Calculated properties

crystal; symmetry; functional; V/N [Å³/atom]
RbBaHgAs; F-43m; hybrid DFT (HSE06); 34.2